Simulation summary

At the r²SCAN + T-matrix and Boltzmann transport level, Nb on C's site in 4H-SiC (space group P63mc) (4H polytype, quasi-cubic (k) C site, charge +2, 1 unpaired electron, Nb relaxed off the site, no free-carrier scattering, 1e20 defects/cm³) (remark: this method missed its lab check on dopants that give free carriers; the defect's scattering is probably a little low; leaves out scattering by the defect's spin or reorientation) shows a lattice thermal conductivity at 300 K (perpendicular to c) of 138 W/(m K) and a lattice thermal conductivity at 300 K (along c) of 128 W/(m K).